Calculated properties

At the rSCAN level, hexagonal InMnO₃ (P6₃/mmc, hexagonal) (at 3 GPa) shows a magnetic moment per atom of 0.8 μB per atom.
According to PBEsol on HSE06 bands + SOC, orthorhombic ordered Cd₀.₅Zn₀.₅S₀.₅Se₀.₅ (Pmm2, orthorhombic) (+1.2% biaxial strain in the (001) plane) has an orientation-averaged electron mobility at 300 K of 505.8 cm²/(V s), a 300 K electron mobility averaged within the strain plane of 508.6 cm²/(V s), a μn (300 K, normal to strain plane) of 500.1 cm²/(V s), a p-type carrier mobility at 300 K (orientational average) of 59.02 cm²/(V s), an average hole mobility in the strained plane at 300 K of 68.28 cm²/(V s) and a hole mobility perpendicular to the strained plane at 300 K of 40.52 cm²/(V s).
At the HSE06 level, tetragonal Y₂CoCuC (P4/mmm, tetragonal) shows a cell volume per atom of 17 A^3/atom.
According to HSE06, tetragonal V₆RuMo (P4/mmm, tetragonal) has an electronic density of states near the Fermi level (within about 0.2 eV) of 0.805 states/eV per atom.
At the r²SCAN level, orthorhombic BaAgZn₂Ga (Imm2, orthorhombic) (at 3 GPa) shows a cell volume per atom of 21 A^3/atom.
According to r²SCAN, tetragonal Mn₃Pt₂ (P4/mmm, tetragonal) (+2% uniaxial strain along [100], other dimensions held) (remark: not the ground state; doubtful; without LO-TO splitting) has a highest optical phonon frequency at Γ of 266 cm⁻¹.
At the Stillinger-Weber (force field) level, rhombohedral ordered Hg₀.₇₅Zn₀.₂₅S₀.₇₅Te₀.₂₅ (R3m, rhombohedral) shows a cell volume per atom of 26 A^3/atom.
At the LDA level, Al5N2As3 (Imm2) shows a cell volume per atom of 16 A^3/atom.
At the PBEsol level, orthorhombic Be₂C₃ (Pnnm, orthorhombic) shows a cell volume per atom of 8 A^3/atom.
At the WC level, Cu3Au-type VPt₃ (+1.5% uniaxial strain along [001]) shows an electronic density of states near the Fermi level (within about 0.2 eV) of 1.113 states/eV per atom, a spin polarisation of the electronic states near the Fermi level of 73.81 % and a maximum atom-resolved spin moment of 1.425 μ_B. In experiments on unstrained VPt3 (phase not stated), the ordered moment is 1 μB (for V, 1.7 K, atomically ordered).
According to OFR2, SnGe9 (Cm) has an electronic density of states near the Fermi level (within about 0.2 eV) of 0.014 states/eV per atom.
According to PBEsol, triclinic Cd₂Zn₄SeS₅ (P1, triclinic) (+2% uniaxial strain along [001]) has a calculated direct band gap of 1.387 eV.
At the r2SCAN+D4 level, tetragonal Li₂RbPS₄ (I-42m, tetragonal) shows a formation energy from the elements of -1.2 eV atom⁻¹.
According to HISS, trigonal TaNb₂Ti₂N₅ (P3m1, trigonal) has a calculated electronic band gap of 0.0 eV.
According to LDA, monoclinic Pb₃SnS₄ (C2/m, monoclinic) (-1.5% biaxial strain in the (001) plane) has a calculated electronic band gap of 0.0 eV.
According to PET-OMAD-S (machine-learned potential), Sc3Al2N5 (Immm) (remark: without LO-TO splitting) has a highest optical phonon frequency at Γ of 700 cm⁻¹.
At the PET-OMat-S+D3(BJ) (machine-learned potential) level, hexagonal Te₂Se (P6₃mc, hexagonal) (remark: without LO-TO splitting) shows a highest optical phonon frequency at Γ of 210 cm⁻¹.
According to PET-OMat-S (machine-learned potential), Pb2MgSn2S5 (R-3m) (on the lattice of Pb2CdSn2S5) has a minimum optical phonon frequency ω_min at the Γ point (imaginary modes negative) of 17.18 cm⁻¹.
According to DD-RSH-CAM, 4H-SnS₂ (+4.5% biaxial strain in the (0001) plane) has a calculated direct band gap of 1.861 eV. In the lab, unstrained SnS2 (CdI2 type (C6), P-3m1) shows a smallest direct gap of 2.88 eV (direct transition, optical absorption).
According to r²SCAN, trigonal CsLiPtF₆ (P312, trigonal) (on the lattice of RbLiPtF6) (remark: without LO-TO splitting) has a highest optical phonon frequency at Γ of 607 cm⁻¹.
According to OFR2, cubic Rh₃Co (Pm-3m, cubic) has a magnetic moment per atom of 0.7 μB per atom.
According to N12, tetragonal LiGaSe₂ (I-42d, tetragonal) has a second-order elastic constant C33 of 54.97 GPa, a second-order elastic constant C44 of 28.67 GPa, a highest Γ-point phonon frequency of the simulation cell of 332.8 cm⁻¹, a Poisson's ratio (Voigt–Reuss–Hill average) of 0.292, a longitudinal wave velocity of the polycrystalline aggregate of 3.900 km s⁻¹ and a S-wave velocity of the polycrystalline material of 2.114 km s⁻¹.
According to LDA, rhombohedral Na₂MnSnI₆ (R3, rhombohedral) has a calculated electronic band gap of 1.1 eV.
According to LAK, tetragonal Nb₂Ag (I4/mmm, tetragonal) (remark: doubtful) has a ⟨vF⟩ of 5.243 10⁵ m/s.